* monoclinic Sn3GeO8 [Cm, #8], Ge_i (q = 0) defect, 36-atom cell: hybrid DFT (HSE06) (remark: doubtful: the moment doesn't fit the electron count, so bands are partly filled on this k-mesh) calculated largest eigenvalue gap in the neighborhood of the Fermi level 2.287 eV, calculated occupied-unoccupied gap 0.000 eV, total spin magnetic moment of the cell 0.750 μ_B, maximum atom-resolved spin moment 0.384 μ_B
* orthorhombic Fe6B2Ge [Immm, #71]: hybrid DFT (HSE06) density of states within about 0.4 eV of the Fermi energy 0.271 states/eV per atom, spin polarisation of the electronic states near the Fermi level -22.18 %, maximum atom-resolved spin moment 3.021 μ_B
* MgZnSiO4 [Pmc21], Li substituting for Mg, 1 in 4: DFT (PBEsol) energy of substitution 2.77 eV
* Mg2NiAg [P4/mmm]: DFT (LDA) density of states within about 0.4 eV of the Fermi energy 0.414 states/eV per atom